Computed values

Compound, Space group, Case, Theory, Result
Cl substituting for Ti at the (131) twin boundary in C54 TiSi2, -, "solute density 1.37 per nm², axis labels chosen so that a < b < c", r2SCAN meta-GGA, shortest Cl–Ti interatomic distance 2.37 Å; shortest Cl–Si interatomic distance 2.67 Å; Bader charge of the Cl solute -0.78 e; expansion normal to the boundary relative to the clean boundary 0.20 Å
TiN, Fm-3m, "bound Cl–vacancy pair, with the vacancy on the N site,, 6 Ti and 12 N around the chlorine atom", r2SCAN meta-GGA, minimum Cl-Ti distance 2.37 Å; minimum Cl-N distance 3.00 Å; Cl–vacancy distance (vacancy on the nearest ideal N site) 0.00 Å